Simulation summary

When an O atom (bonded to 1 Si at 1.60 Å and 1 Al at 1.72 Å with an angle of 123°; bonded to the added Al; 4.2 Å into the amorphous SiO2 from the electrode's outer plane) at Al on Si's site (3.0 Å into the amorphous SiO2 from the electrode's outer plane) in a stack of amorphous SiO2 between W(110) electrodes with 1.8 more O per nm² is calculated with LAK ΔSCF on r2SCAN geometries (remark: atoms' shifts narrowly missed their lab check; one small model of the interface; the stack has a lower, rebuilt form; includes a wider rearrangement of the stack; the shift's zero is unsure by a few tenths of an eV), the O 1s core-level shift (CLS) referenced to the average binding energy 3 to 5.5 Å from the metal in amorphous SiO2 with the defect absent is -1.29 eV. When an O atom (neighbours Ga at 1.85 Å (which has 5 O), In at 2.19 Å (3 O), In at 2.27 Å (5 O), In at 2.33 Å (6 O); 2.75 Å from the defect) at an O vacancy holding one H (charge +1; as H on metal; the missing O was bonded to 3 In and 1 Ga; nearest metals In at 2.5 Å, In at 2.5 Å, In at 2.7 Å, Ga at 2.7 Å and In at 3.0 Å) in amorphous In-Ga oxide (In:Ga = 1:1) is calculated with HSE06 ΔSCF on r2SCAN geometries (remark: not checked against measurements; a learned potential made the glass; includes a lasting rearrangement of the glass; without the cell's charged background, about 0.2 eV higher per unit of positive charge), the XPS chemical shift ΔEb of the O 1s level relative to its mean in the defect-free film is 0.42 eV. When an O atom (in a molecule with no bond to the surface; bonded to H and C; accepting an H bond from O, donating an H bond to O) of intact adsorbed BuOH on α-cristobalite SiO2(101) with 2.4 OSiMe3 and 2.4 OH per nm² (coverage 0.61 per nm²) is calculated with r2SCAN ΔSCF on r2SCAN+rVV10 geometries (remark: not checked against measurements; one of several forms of this termination), the core-level O 1s binding-energy shift (relative to O bonded to H and C in gaseous BuOH) is -1.18 eV, the initial-state part of the O 1s shift (relative to O bonded to H and C in gaseous BuOH) is 0.18 eV and the final-state (screening) part of the O 1s shift (relative to O bonded to H and C in gaseous BuOH) is -1.36 eV. When an O atom (bonded to 2 Si at 1.66 Å with an angle of 165°; 3.2 Å from the defect's centre; 2.8 Å into the amorphous SiO2 from the SiO2/HfO2 interface nearest the channel's lower face) at a Si dangling bond (backed by two Ge and one Si) with added F (charge 0; at the Si0.75Ge0.25/SiO2 interface at the channel's lower face) in a stack of HfO2/SiO2 on (001) Si0.75Ge0.25 coherently strained to silicon is calculated with r2SCAN ΔSCF on HSE06 geometries (remark: atoms' shifts narrowly missed their lab check; one small model of the interface; the alloy is an ordered stand-in), the shift in the oxygen 1s binding energy from its average in the interior of the amorphous SiO2 on the channel's upper face in the structure without the defect is 0.45 eV. We ran r2SCAN ΔSCF on an O atom (of a hydroxyl; neighbours Ga at 1.98 Å (which has 4 O), Zn at 2.25 Å (5 O), In at 2.29 Å (6 O); H at 0.975 Å; 0.97 Å from the defect) at interstitial H (charge +1; as a hydroxyl; nearest metals Ga at 2.4 Å, Zn at 2.6 Å, Zn at 2.7 Å, In at 2.7 Å and Ga at 3.0 Å) in amorphous InGaZnO_x (In/Ga/Zn molar ratio 2/1/3) (remark: a learned potential made the glass; without the cell's charged background, about 0.2 eV higher per unit of positive charge) and found that its XPS chemical shift ΔEb of the O 1s level relative to its mean in the defect-free film is 1.83 eV. We ran HSE06 ΔSCF on r2SCAN geometries on an O atom (neighbours Zn at 1.92 Å (which has 4 O), In at 2.06 Å (5 O), In at 2.18 Å (5 O), In at 2.59 Å (4 O); 3.6 Å from the defect) at an O vacancy (charge 0; the missing O was bonded to 2 In, 1 Ga and 1 Zn; nearest metals In at 1.7 Å, In at 1.9 Å, Zn at 2.6 Å, Ga at 3.2 Å and Ga at 3.3 Å) in amorphous InGaZnO_x (In/Ga/Zn molar ratio 5/1/3) (remark: not checked against measurements; a learned potential made the glass) and found that its XPS chemical shift ΔEb of the O 1s level relative to its mean in the defect-free film is -0.47 eV. When an O atom (bonded to C and Al, and to Cu of the surface) of intact adsorbed AlMe2(OiPr) on clean Cu(111) (coverage 0.67 per nm²) is calculated with PBEsol ΔSCF on r2SCAN+rVV10 geometries (remark: not checked against measurements), the core-level O 1s binding-energy shift (relative to O bonded to C and Al in gaseous AlMe2(OiPr), after adding the adsorbate-free surface's work function) is -1.03 eV. When an O atom (bonded to 1 H at 0.96 Å and 2 Al at 1.89 to 1.99 Å; bonded to the added H; 2.6 Å into the amorphous Al2O3 from the interface) at interstitial H (charge +1; 1.9 Å into the amorphous Al2O3 from the interface) in a stack of HfO2 on Al2O3 (both amorphous) is calculated with PBEsol ΔSCF on HSE06 geometries (remark: atoms' shifts narrowly missed their lab check; one small model of the interface), the O 1s chemical shift relative to the same atom in the absence of the defect is 2.53 eV and the ΔEB^final(O 1s), screening term only, vs. the same atom without the defect is 0.37 eV. We ran r2SCAN ΔSCF on the O atom (of those within 4 Å) whose 1s level changes most at interstitial H (charge -1) in non-crystalline In-Ga oxide of metal composition In:Ga = 3:1 (remark: not checked against measurements; a learned potential made the glass; without the cell's charged background, about 0.2 eV higher per unit of positive charge; some sites may ionize in a larger cell; some sites aren't minima in HSE06; some sites include a lasting rearrangement of the glass; most sites probably have a lower form) and found that its ΔEB(O 1s) relative to the O average in the defect-free film (mean of the 8 sites coordinated to 4 In) is -0.60 eV and its ΔBE(O 1s) vs. the defect-free film's O mean, avg. of the 3 sites bonded to 1 In + 2 Ga is 0.21 eV. We ran r2SCAN ΔSCF on r2SCAN+rVV10 geometries on an O atom (in C4H10O2Sb; bonded to C and Sb; accepting an H bond from O; one of 2 alike) of the adsorbed product of the step O-H* + Sb(OEt)3 → O-Sb(OEt)2* + EtOH on hydroxylated (0001) surface of α-Al2O3 with a bridging OH density of 15.3 nm⁻² (coverage 0.73 per nm²) (remark: not checked against measurements; the product may have lower forms; less sure, as electrons probably drifted into a level that the hole pulls down) and found that its core-level O 1s binding-energy shift (relative to O bonded to C and Sb in gaseous Sb(OEt)3) is -1.57 eV and its final-state (screening) part of the O 1s shift (relative to O bonded to C and Sb in gaseous Sb(OEt)3) is -0.85 eV. We ran r2SCAN ΔSCF on HSE06 geometries on an O atom (bonded to 2 Al at 1.74 to 1.76 Å and 1 Zn at 1.93 Å; bonded to the added Zn; 3.1 Å into the amorphous Al2O3 from the interface) at Zn on Al's site (charge -1; 2.1 Å into the amorphous Al2O3 from the interface) in a stack of amorphous Al2O3 on amorphous InGaZn4O7 (remark: atoms' shifts narrowly missed their lab check; one small model of the interface) and found that its ΔBE(O 1s) vs. the interior mean of defect-free amorphous Al2O3 is -0.16 eV. When an O atom (neighbours Zn at 1.95 Å (which has 4 O), Zn at 1.95 Å (4 O), Zn at 1.99 Å (3 O), Zn at 2.06 Å (4 O); 2.98 Å from the defect) at an O vacancy (charge 0; the missing O was bonded to 1 Ga and 2 Zn; nearest metals Zn at 1.3 Å, Ga at 1.6 Å, Zn at 1.7 Å, Zn at 3.4 Å and Ga at 3.5 Å) in amorphous Ga-Zn oxide (Ga:Zn = 1:2) is calculated with LAK ΔSCF on r2SCAN geometries (remark: not checked against measurements; a learned potential made the glass), the XPS chemical shift ΔEb of the O 1s level relative to its mean in the defect-free film is -0.90 eV.